Computed values

Crystal & Space group & Theory & Remark & Calculated VBM–CBM gap [eV] \\
\hline
Cs$_3$LaHo$_2$Se$_6$ & No. 12 & HSE06 & 4f levels left out & 2.69 \\
KEuPd2F8 & I422 & HSE06 & - & 1.82 \\